DFT results

At the DFT-PBEsol level, In4NPAs2 (P3m1) shows a lattice constant a of 4.065 Å, a lattice constant c of 13.42 Å, a density of 5.658 g/cm³ and a mean distance to the nearest neighbour of 2.428 Å.
At the MACE-MPA-0 (machine-learned potential) level, BaZrSn2O6 (P4mm) shows a lowest optical phonon at the zone centre (negative if imaginary) of -125.8 cm⁻¹.
At the MACE-MPA-0 (machine-learned potential) level, Hf4Se (Pm-3m) shows a formation energy of 0.03 eV per atom.
According to PET-OMat-S (machine-learned potential), ScCo2Ga4 (I4/mmm) (at 8 GPa) has a volume of 13.7 Å³ per atom.
At the DFT (LDA) level, V3CrN4 (R-3m) shows a spin polarisation near the Fermi level of 7.20 %.
At the DFT-PBEsol level, Fe3Co4Ni5 (Pmm2) ((001) biaxial strain, ε = +1%) shows a density of states within about 0.4 eV of the Fermi level of 0.924 states/eV per atom, a spin polarisation near the Fermi level of -41.57 %, a largest spin moment on one atom of 2.693 μB, an energy relative to the unstrained cell of 1.742 meV/atom and a mean in-plane stress, positive in tension of 2.684 GPa.
At the DFT-PBEsol level, Ag2TlSe2 (I4/mmm) shows a density of states within about 0.2 eV of the Fermi level of 0.673 states/eV per atom.
According to DFT-PBEsol, Co2Ni3Pt3Al4 (Pm) (at a pressure of 10 GPa) has a volume of 12.0 Å³ per atom.
According to DFT (LDA), Sr2ZnO2I2 (C2/m) has a theoretical smallest direct gap of 3.270 eV.
According to DFT-PBEsol, FrRb2Ag3Sb2 (R-3m) has a lattice constant a of 6.376 Å, a lattice constant c of 22.90 Å, a density of 5.940 g/cm³ and a mean distance to the nearest neighbour of 3.113 Å.
As measured, unstrained Si (Si24, orthorhombic, Cmcm) has a band gap of 1.3 eV (direct, approximate value). At the DFT-r2SCAN level, open-framework Si (Si24) (Cmcm) (+1.6% uniaxial strain along [001]) shows a theoretical band gap of 0.71 eV.
At the HSE06+D3(BJ) level, C13H10N4O5 (C2) shows a theoretical smallest direct gap of 2.967 eV.
According to PET-OMAD-S (machine-learned potential), LiAgAuTaTe4 (P222) has a lowest optical phonon at the zone centre (negative if imaginary) of 31.46 cm⁻¹.
At the DFT-r2SCAN level, Co2O (P-31m) shows a density of states within about 0.2 eV of the Fermi level of 0.743 states/eV per atom, a spin polarisation near the Fermi level of -85.32 % and a largest spin moment on one atom of 2.157 μB.
Experimentally, MnAl (phase not stated) has a formation enthalpy of -43.4 kJ/mol, or -0.225 eV/atom. At the DFT-HSE06 level, MnAl (Imma) (spins ferromagnetic) (remark: doubtful: it includes the strain energy of another functional's geometry) shows a formation energy of 0.14 eV per atom.
According to rev-vdW-DF2, HfSi2C3 (P3m1) has a density of states within about 0.2 eV of the Fermi level of 0.431 states/eV per atom.
According to MS2, NaBeSb (P4/nmm) (lattice fixed to that of NaBeAs) has a hole mass (harmonic mean over directions) of 0.215 m_e.
According to HISS+SOC, C3H9ClSi (P2_1/m) (at a pressure of 4 GPa) has a theoretical smallest direct gap of 8.385 eV and a hole mass (harmonic mean over directions) of 1.407 m_e.
At the DFT-HSE06 level, GaInPAs (Pmm2) (at 2 GPa) shows a lattice constant a of 4.026 Å, a lattice constant b of 4.052 Å, a lattice constant c of 5.769 Å, a density of 5.125 g/cm³, a mean distance to the nearest neighbour of 2.436 Å and a shortest distance from P to its first shell of neighbours of 2.389 Å.
According to PET-OMat-S (machine-learned potential), Zr4Ni7Ge6 (Im-3m) has a bulk modulus of 154 GPa.
At the DFT (LDA) level, C4H6N2Te3 (P2_1/c) shows an electron effective mass of 2.56 electron masses.
According to HSE06+D3(BJ), HfPtVS6 (P312) has a largest spin moment on one atom of 1.487 μB.
According to DFT-PBEsol, Tl2FeF5 (P4/mmm) has a volume of 18.6 Å³ per atom.
According to SevenNet-0 (machine-learned potential), Sn2Mg3S4Se (R3m) has a formation energy of -0.92 eV per atom.